DFT results

interstitial O near the interface of amorphous HfO2 on amorphous In3GaZn2O8, 0.9 Å into the amorphous HfO2 from interface 1, bonded to 2 Hf + 1 O at charge +1, bonded to 1 Hf + 1 In + 1 Zn at charge -2; TASK (remark: one site in one model; the same calculation in HSE06 missed its lab check); E(+1/0) − E_V, with E_V of amorphous In3GaZn2O8: 0.22 eV; E(0/-2) − E_V, with E_V of amorphous In3GaZn2O8: 0.49 eV
missing In atom with H added, near the boundary of amorphous Al2O3 on amorphous In3GaZn2O8, distance from interface 1 into the amorphous In3GaZn2O8: 2.3 Å; HSE (remark: one site in one model; a metastable level; the glass itself may hold the carrier; the defect moves or rebonds away from this site; includes a wider rearrangement of the stack; this method missed its lab check); E(-1/-2) − E_V, with E_V of amorphous In3GaZn2O8: 0.83 eV